{"formula": "4H-carborundum", "case": "calcium atom occupying a silicon lattice site, 4H polytype, charge -1, spin 1/2, on the quasi-cubic site of Si, about Cs symmetry, nucleus: Ca with 5 C at 2.23 to 2.95 Å, part of the defect, 2.23 Å from the atom with the most spin", "xc": "hybrid DFT (HSE06)", "remark": "the isotropic part lacks core polarization", "Ca-43 hyperfine principal value with the smallest modulus [MHz]": -0.92, "intermediate-magnitude principal value of the ⁴³Ca hyperfine tensor [MHz]": -1.67, "principal ⁴³Ca hyperfine coupling largest in magnitude [MHz]": -28.0}
{"formula": "initially bare monoclinic ZrO2(-111), then modified (O replaced by 2 Cl: 3.0 per nm²)", "case": "recoil ejection of ZrCl from the surface, kick along the outward normal to the group ZrCl as a whole with ligands that it shared with its neighbours, which has 4 Zr-O, 1 Zr-Cl and 1 Cl-Zr bonds to the surface and whose Zr lies 2.35 Å below the highest atom, 1.33 nm² cell at 0 K, one trajectory after a recoil of 21.91 eV, the departing fragment being the kicked atoms with any ligands that hung on them, less any that have broken away", "xc": "r2SCAN molecular dynamics", "height gained by the departing fragment at t = 9.17 fs [Å]": 0.52, "height gained by the departing fragment at t = 19.05 fs [Å]": 1.04, "height gained by the departing fragment at t = 29.54 fs [Å]": 1.55, "height gained by the departing fragment at t = 40.68 fs [Å]": 2.03, "height gained by the departing fragment at t = 54.04 fs [Å]": 2.52, "height gained by the departing fragment at t = 70.72 fs [Å]": 3.04}
{"formula": "reaction Al(iPr-amd)(C2H5)* → Al(iPr-amd)* + C2H5* on Al-terminated Ni2Al3(10-11)", "case": "iPr-amd: N,N'-diisopropylacetamidinate", "xc": "rev-vdW-DF2", "remark": "this method missed its lab check; the barrier may be far too high, as the top wasn't joined to the reactant; no saddle, as the path falls straight to the products", "barrier along the proposed path, relative to the adsorbed reactant [eV]": 0.97}
{"formula": "RhAl", "sg": "Pm-3m", "case": "free-standing 5.05 nm thick (110) film, 24 atomic layers, 300 K, current along [001]", "xc": "PBEsol on rescaled r2SCAN geometries", "remark": "not checked against measurements", "Sharvin conductance per width G_Sh/W at a Fermi-level offset of -0.2 eV [G₀/nm]": 27.7, "Sharvin conductance per width G_Sh/W at a Fermi-level offset of -0.1 eV [G₀/nm]": 29.5, "Sharvin conductance per width G_Sh/W at a Fermi-level offset of +0.1 eV [G₀/nm]": 34.1, "Sharvin conductance per width G_Sh/W at a Fermi-level offset of +0.2 eV [G₀/nm]": 40.2}
{"formula": "C at the Σ5 (001) twist grain boundary in bcc W", "case": "1.0 solute atoms per nm²", "xc": "RPBE", "remark": "the same calculation in r2SCAN missed its lab check", "segregation energy at the most favorable segregation site, referenced to the lowest-energy bulk W site (negative means segregation is favorable) [eV]": -3.42}
{"formula": "one He atom on free-standing graphene with a 16-atom hole (four rings, fused as in pyrene) whose 10 rim atoms are replaced by O", "case": "in its physisorption well", "xc": "r2SCAN+rVV10", "distance d from the membrane midplane [Å]": 0.24, "lateral distance from the defect center [Å]": 0.58, "net Bader charge of helium [e]": 0.00, "shortest guest–sheet He–O distance [Å]": 3.72, "maximum atomic displacement in the sheet [Å]": 0.00, "total spin magnetic moment [Bohr magnetons]": 0.00}
{"formula": "isolated P adatom on Pt(111)", "xc": "transition-state theory on r2SCAN+rVV10", "remark": "this method missed its lab check on barriers; the program warned about an electronic state", "jump rate per path along the easiest diffusion direction at 25 °C [s⁻¹]": 1700, "jump rate per path along the easiest diffusion direction at 100 °C [s⁻¹]": 140000, "jump rate per path along the easiest diffusion direction at 250 °C [s⁻¹]": 2.2e+07, "jump rate per path along the easiest diffusion direction at 400 °C [s⁻¹]": 3.7e+08}
{"formula": "(101) surface of α-cristobalite SiO₂ with 4.9 Q³ silanols/nm²", "case": "band of the scissor of OH2 bonded to Mg (one mode per cell) at the reacting site before the step Mg-O-H* + Hf(NMe2)4 → Mg-O-Hf(NMe2)3* + HNMe2 (earlier: MgCp2 binds at O-H and loses Cp as CpH, then H2O replaces the grafted group's Cp with OH, releasing CpH), computational cell 1.6 nm² in area", "xc": "r2SCAN+rVV10", "remark": "not checked against measurements; other bonds also changed, which the equation doesn't show", "out-of-plane IR intensity per cell [km/mol]": 13}
{"formula": "the reaction Ir(CH2CHCHCH2)(Cp)* + O* → Ir(CH2CHCHCH2)* + cyclo[CH(O)CHCHCHCH]* on Ir(100)", "xc": "harmonic transition-state theory on optB88-vdW//rev-vdW-DF2", "remark": "the same calculation in rev-vdW-DF2 missed its lab check on barriers; the path may rise further; only an estimate, as no saddle converged", "base-10 logarithm of the per-site forward rate constant in s⁻¹ at 200 °C and unit coverages": 9.0, "base-10 logarithm of the per-site forward rate constant in s⁻¹ at 300 °C and unit coverages": 9.5, "base-10 logarithm of the per-site forward rate constant in s⁻¹ at 400 °C and unit coverages": 9.9, "log10 of the backward rate constant in site⁻¹ s⁻¹ at 300 °C and unit coverages": -19.5}
{"formula": "free-standing (100)-cut slab of CaF₂-type CeO₂ (Fm-3m) containing 6 cation planes", "case": "2 N substituted for 3 O, 1× per 29 Å² surface cell on each side", "xc": "r2SCAN+rVV10", "remark": "not checked against measurements", "cation interlayer relaxation Δd_1,2 vs. bulk (counted from the surface inward, top and bottom averaged) [%]": -5.8, "cation interlayer relaxation Δd_2,3 vs. bulk (counted from the surface inward, top and bottom averaged) [%]": -0.3, "cation interlayer relaxation Δd_3,4 vs. bulk (counted from the surface inward, top and bottom averaged) [%]": 0.0}
{"formula": "amorphous In-Zn oxide (In:Zn = 1:3)", "case": "O atom (bonded to 2 In and 2 Zn; 3.63 Å from the defect) at an O vacancy (charge +2; the missing O was bonded to 3 In and 1 Zn; nearest metals In at 2.0 Å, Zn at 2.3 Å, In at 2.4 Å, In at 2.7 Å and In at 3.5 Å)", "xc": "HSE06 on r2SCAN geometries", "remark": "such values missed their lab check; a learned potential made the glass; includes a lasting rearrangement of the glass", "¹⁷O quadrupole coupling constant (C_Q) [MHz]": 1.44}
{"formula": "Si₀.₅Ge₀.₅(100)(2×1) surface with one chlorine atom bonded to each end of every dimer", "case": "Al atom (in C2H6Al; bonded to 2 C, and to 2 Cl of the surface) of reacted AlMe3 (split into C2H6AlCl (with Cl from the slab, on Cl) and CH3 (on Si)), coverage 0.82 × 10¹⁴ cm⁻²", "xc": "PBEsol ΔSCF on r2SCAN+rVV10 geometries", "remark": "not checked against measurements; one random arrangement of the alloy; other products may be lower", "Al 2p3/2 CLS (ref. Al bonded to 3 C in TMAl gas) [eV]": -0.54}
{"formula": "non-crystalline In–Ga–Zn oxide with [In]:[Ga]:[Zn] = 4:1:1", "case": "In atom (bonded to 5 O; 3.15 Å from the defect) at an O vacancy (charge +2; the missing O was bonded to 4 In; nearest metals In at 2.0 Å, In at 2.3 Å, In at 2.5 Å, In at 2.6 Å and In at 3.1 Å)", "xc": "DFT (r2SCAN)", "remark": "such values missed their lab check, which had only other elements; a learned potential made the glass; includes a lasting rearrangement of the glass", "C_Q(¹¹⁵In) [MHz]": 347, "electric field gradient asymmetry parameter": 0.45}
{"formula": "gaseous Ru(dmpd)", "case": "name: (2,4-dimethylpentadienyl)ruthenium", "xc": "binary-encounter-Bethe (BEB) theory on G0W0 levels//ωB97X-D3(BJ)", "remark": "not checked against measurements", "rate coefficient for ionization by electron impact (Maxwell–Boltzmann distribution, k_BT_e = 2 eV) [m³/s]": 2.8e-15, "rate coefficient for ionization by electron impact (Maxwell–Boltzmann distribution, k_BT_e = 3 eV) [m³/s]": 1.3e-14, "rate coefficient for ionization by electron impact (Maxwell–Boltzmann distribution, k_BT_e = 5 eV) [m³/s]": 5.9e-14, "rate coefficient for ionization by electron impact (Maxwell–Boltzmann distribution, k_BT_e = 10 eV) [m³/s]": 2.4e-13}
{"formula": "bare anatase TiO₂(001) surface", "case": "etch step CCl4(g) → CCl3 (near the surface, with no covalent bond to it) + Cl (on 1 Ti), with the surface's Ti-O and Ti-O parted, where the CCl3 is held as a cation (CCl4 breaking its C-Cl bond), periodic surface cell, 1.28 nm² in area", "xc": "r2SCAN+rVV10", "remark": "not checked against measurements; the surface is metastable, as it has a lower form", "ΔE_ads before reaction (negative if bound) [eV]": -0.61, "E(product) − E(separated reactants) [eV]": -0.03}
{"formula": "HfO2/SiO2 on Si(001)", "case": "Si atom (bonded to 3 Si at 2.34 to 2.40 Å and 1 Al at 2.38 Å; bonded to the added Al; 1.7 Å into the Si from the Si/SiO2 interface at the channel's upper face) at a Si dangling bond (backed by two Si and one O) with Al in place of the Si (charge 0; 0.7 Å into the Si from the Si/SiO2 interface at the channel's upper face) in a stack", "xc": "PBEsol ΔSCF on HSE06 geometries", "remark": "atoms' shifts narrowly missed their lab check; one small model of the interface; the frozen core made Si's shifts 12% too large in test molecules", "Si 2p BE shift (zero at the mean line inside defect-free Si) [eV]": -0.36, "initial-state Si 2p CLS vs. the mean line of the defect-free Si interior [eV]": -0.43, "Si 2p final-state shift, referenced to the mean peak position in the interior of the pristine Si [eV]": 0.07}
{"formula": "polar orthorhombic (Pca21) HfO₂ with Mg on 3.12% of the cation sites and Mo on 3.12% of the cation sites", "case": "0 GPa, one Hf₃₀MgMoO₆₄ quasirandom supercell, spatially uniform +P to −P switching, cross-plane oxygen motion through Pbcm", "xc": "r2SCAN+rVV10", "remark": "not checked against measurements", "activation barrier for ferroelectric switching [meV per formula unit]": 160.0, "end-point energy difference of the switching path (final minus initial) at fixed dopant arrangement [meV per formula unit]": -1.0, "½ΔP on switching, c-axis component [μC/cm2]": 69.0}
{"formula": "amorphous InGaZnO₄ with an amorphous Al₂O₃ overlayer", "case": "O vacancy with added N (charge +5; 3.5 Å into the amorphous InGaZnO4 from the interface; nearest its centre are N at 0.0 Å, O at 1.2 Å and O at 1.2 Å) in a stack", "xc": "PBEsol on HSE06 geometries", "remark": "atoms' shifts narrowly missed their lab check; one small model of the interface; includes a wider rearrangement of the stack; an unsure alignment; atoms move off their sites; the defect has rebonded away from its first site", "defect-induced initial-state ΔE_B(O 1s) for one atom at a distance of 3.6 Å from the defect center [eV]": 1.48, "defect-induced initial-state In 3d binding-energy shift for one atom 3.7 Å from the defect center (lower-valued of 2 site types at that distance) [eV]": 0.68, "average initial-state In 3d BE shift due to the defect for the 2 atoms in the higher-valued of 2 groups 3.7 Å from its center [eV]": 1.04}
{"formula": "gaseous SiOCl2", "case": "name: dichlorooxosilicon", "xc": "binary-encounter-Bethe (BEB) theory on G0W0 levels//ωB97X-D3(BJ)", "remark": "not checked against measurements", "σ_ion (total, electron impact, 12 eV) [Å²]": 0.0428, "σ_ion (total, electron impact, 15 eV) [Å²]": 0.889, "σ_ion (total, electron impact, 20 eV) [Å²]": 3.34, "σ_ion (total, electron impact, 30 eV) [Å²]": 6.82, "σ_ion (total, electron impact, 50 eV) [Å²]": 9.80, "σ_ion (total, electron impact, 70 eV) [Å²]": 10.5}
{"formula": "non-crystalline In–Ga–Zn oxide with [In]:[Ga]:[Zn] = 3:2:1", "case": "Zn atom (bonded to 4 O; 3.18 Å from the defect) at an O vacancy with two H 2.1 and 4.1 Å away (charge +2; as one H on metal and a hydroxyl; the missing O was bonded to 1 In and 2 Ga; the metals nearest to the vacant site are Ga at 2.4 Å, In at 2.5 Å, Ga at 2.6 Å, In at 3.2 Å and In at 3.3 Å)", "xc": "LAK on r2SCAN geometries", "remark": "such values missed their lab check; a learned potential made the glass", "⁶⁷Zn NQCC (C_Q) [MHz]": 18.2}
{"formula": "Ir-site Mo at the [1-10] symmetric tilt Σ3 (111) grain boundary in CsCl-type IrAl", "case": "Γ = 1/0.62 atoms/nm²", "xc": "DFT-PBEsol", "remark": "not checked against measurements; the fracture surfaces are metastable", "change in ideal work of separation per segregant atom, Rice-Wang thermodynamic model, segregant at its most favourable site on either fracture surface (negative if embrittling) [eV]": -0.88}
{"formula": "aqueous-phase reaction of F⁻/NH₄⁺ with the low-k OSG model cluster Si(CH₃)₂(OH)–OSiH₃ that breaks the Si–O bond", "case": "1 M pre-complexed etchant, +3 explicit H2O, associative route", "xc": "ωB97M-V/C-PCM//B3LYP-D4", "remark": "this method missed its lab check", "ΔG(separated reactants → reactant complex) at 25 °C [kJ mol⁻¹]": 22.1, "ΔG‡(TS1) vs. separated reactants (Si–F formation, 25 °C) [kJ mol⁻¹]": 63.2, "Gibbs free energy of the intermediate (adduct) relative to the separated reactants at 25 °C [kJ mol⁻¹]": 55.9, "ΔG‡(TS2) with respect to the separated reactants for Si–O bond scission at 25 °C [kJ mol⁻¹]": 71.3, "ΔG(separated reactants → product complex) at 25 °C [kJ mol⁻¹]": 35.1}
{"formula": "Mn-substituted ZnO (P63mc, Zn-site dopant fraction 6.25%, dopant concentration 2.6×10²¹ cm⁻³)", "case": "non-SOC calculation, ordered array of neutral impurities, host at its undoped r2SCAN lattice constants", "xc": "HSE06 on r2SCAN geometries", "remark": "not checked against measurements; the valence band edge is ill-defined", "theoretical mean energy of the in-gap dopant band (majority spin, VBM = 0) [eV]": 0.61, "theoretical bottom of the majority-spin impurity band in the band gap, measured from the valence band maximum [eV]": 0.38, "theoretical height of the majority-spin in-gap dopant band top above the VB edge [eV]": 0.93, "electron occupancy of the in-gap impurity band in the majority-spin channel [%]": 100, "Mn contribution to the majority-spin impurity band in the band gap [%]": 58, "fraction of the majority-spin in-gap impurity band localized on the nearest neighbors of Mn [%]": 30}
{"formula": "Si-N bond-breaking reaction in wet etching of silicon nitride by aqueous F⁻ (cluster model Si(NH₂)₂(OH)-NHSiH₃)", "case": "2 added explicit waters, c(etchant) = 1 mol/L, along the associative path", "xc": "ωB97M-V/C-PCM//B3LYP-D4", "remark": "this method missed its lab check; ωB97M-V's Si-N barriers are far below those from measured etch rates", "Gibbs free energy of activation ΔG‡ at 25 °C for the greatest climb from the reactants or any previously reached minimum [kJ mol⁻¹]": 69.7, "lg(k/s⁻¹) per bond from Eyring theory at 25 °C and c(etchant) = 1 mol/L": 0.6}
{"formula": "SiHCl₃ on the rutile SnO₂(110) facet, hydroxylated with 4.7 terminal and 4.7 bridging OH per nm²", "case": "0.78 intact molecules per nm²", "xc": "rev-vdW-DF2//r2SCAN+rVV10", "remark": "not checked against measurements; depends on the slab's thickness", "adsorption energy, defined as E(adsorbate/surface) − E(surface) − E(free adsorbate) [eV]": -0.38}
{"formula": "antiparallel bilayer of GaSe-type AlS with its upper layer shifted 7/12 of the cell's long diagonal from AbbA AccA stacking", "case": "sites lettered from the bottom, anions in capitals, AbbA BaaB is at 1/3", "xc": "r2SCAN+rVV10", "remark": "not checked against measurements", "ΔE w.r.t. AbbA BaaB stacking [meV per unit cell]": 9.49, "interlayer separation measured between the facing planes of atoms [Å]": 3.323}
{"formula": "F/wurtzite ZnO(10-10) (single adatom, bare surface)", "xc": "HSE06+D3(BJ)//r2SCAN+rVV10", "remark": "not checked against measurements; the program warned about an electronic state", "adatom adsorption energy E_ads (gas-phase atom as zero, negative if bound) [eV]": -1.815}
{"formula": "zincblende gallium(III) phosphide", "case": "hydrogen at an interstitial site paired with an oxygen atom occupying a phosphorus lattice site, charge state 0, C_3v symmetry", "xc": "DFT (r2SCAN)", "remark": "the cell may be too small", "defect bond length d_H-Ga from a single-k-point calculation in the 64-site supercell [Å]": 1.532, "defect bond length d_O-H from a single-k-point calculation in the 64-site supercell [Å]": 1.955, "total spin magnetic moment [Bohr magnetons]": 0}
{"formula": "an Al dangling bond (backed by three N) with added NH2 near the interface of Si3N4 on the polar faces of Al0.25Ga0.75N", "case": "0.7 Å into the Al0.25Ga0.75N from interface 1, the metal face, (0001), of Al0.25Ga0.75N against Si3N4", "xc": "HISS", "remark": "one site in one model; shallow levels aren't counted; a lower structure may be missing; its depth differs with its charge", "thermodynamically stable charge state for all Fermi levels in the Al₀.₂₅Ga₀.₇₅N gap [e]": 0.00}
{"formula": "aluminium phosphide", "sg": "F-43m", "case": "interstitial lithium at an intrinsic stacking fault on the (111) plane, q = +1, with respect to the lowest-energy bulk site on the polar fault's low-energy side", "xc": "PBEsol on rescaled r2SCAN geometries (VASP)", "remark": "not checked against measurements; uncertain by about 0.005 eV from the potential step across the fault", "relative energy of the site coordinated by 3 P and 3 Al atoms, 1.7 Å from the fault centre towards the cation-terminated face [eV]": 0.058, "relative energy of the site coordinated by 4 P, 5.1 Å from the fault centre towards the cation-terminated face [eV]": -0.001}
{"formula": "dissociation of adsorbed H₂O₂ into adsorbed OOH and H on CO-precovered Mo(110) (12.5 CO per nm²)", "case": "slab area 1.12 × 10⁻¹⁴ cm² per cell", "xc": "rev-vdW-DF2", "remark": "this method missed its lab check on clean surfaces' barriers; the barrier may be far too high, as the path may not begin at the reactant's lowest pose; only an estimate, as no saddle converged; a reactant or product has no intact minimum; the clean surface's value is doubtful", "change in transition-state energy from the clean surface, with both energies relative to the gas [eV]": 0.85}
{"formula": "amorphous In-Ga oxide (In:Ga = 3:1)", "case": "O atom (bonded to 3 In; 3.38 Å from the defect) at an O vacancy (charge 0; the missing O was bonded to 3 In and 1 Ga; nearest metals In at 1.8 Å, In at 2.0 Å, Ga at 2.1 Å, In at 2.7 Å and Ga at 3.7 Å)", "xc": "DFT (r2SCAN)", "remark": "not checked against measurements; a learned potential made the glass; it may ionize in a larger cell; with the core hole its sign may differ", "O 1s binding energy shift in the initial-state approximation, relative to the O mean in the pristine film [eV]": -0.48, "initial-state chemical shift of the O 1s XPS binding energy from the same atom's defect-free value [eV]": -0.20}